Calculations on one adsorbed manganese atom at a step with a triangular microfacet (B type) on the (111) surface of gold with RPBE (remark: the adatom is metastable, as it's lower once it enters or rearranges the surface) yield an energy at the lower step edge relative to the terrace of -0.529 eV.

With GGA-PBEsol, we obtain for a lone Nb adatom at a step of W(110) whose edge runs along a close-packed row an energy at the lower step edge relative to the terrace of -0.773 eV.

Calculations on a single Ni adatom at a close-packed step of Rh(100) with RPBE yield an energy at the lower step edge relative to the terrace of -0.312 eV.

With r2SCAN+rVV10, we obtain for a single Ti adatom at an A step (with a square microfacet) of Ag(111) (remark: the adatom is metastable, as it's lower once it enters or rearranges the surface) an energy at the lower step edge relative to the terrace of -0.763 eV.

Calculations on a single Hf adatom at a close-packed step of fcc Co(100) with RPBE (remark: the adatom is metastable, as it's lower once it enters or rearranges the surface) yield an energy at the lower step edge relative to the terrace of -0.552 eV.

Calculations on a single Al adatom at a square-microfacet (A-type) step on the Zr(0001) surface with RPBE (remark: the program warned about an electronic state; the slab's magnetism may be an artefact) yield an energy at the lower step edge relative to the terrace of -0.711 eV.

With r2SCAN+rVV10, we obtain for an isolated Al adatom at an In-alloyed A-type step edge on Al(111) (In in alternate edge sites) (remark: the adatom is metastable, as it's lower once it enters or rearranges the surface; the added element's arrangement is assumed) an energy at the lower step edge relative to the terrace of -0.621 eV.

Calculations on a single Ir adatom at a square-microfacet (A-type) step on the Pt(111) surface with GGA-PBEsol (remark: functionals disagree on its spin) yield an energy at the lower step edge relative to the terrace of -1.570 eV.

Calculations on a single Zn adatom at a square-microfacet (A-type) step on the Pd(111) surface with r2SCAN+rVV10 (remark: the slab's magnetism may be an artefact) yield an energy at the lower step edge relative to the terrace of -0.829 eV.

With RPBE, we obtain for a lone Ir adatom at a step of Nb(110) whose edge runs along a close-packed row (remark: the adatom is metastable, as it's lower once it enters or rearranges the surface; the slab's magnetism may be an artefact) an energy at the lower step edge relative to the terrace of -0.549 eV.

With GGA-PBEsol, we obtain for a single Hf adatom at a square-microfacet (A-type) step on the Ir(111) surface an energy at the lower step edge relative to the terrace of -1.479 eV.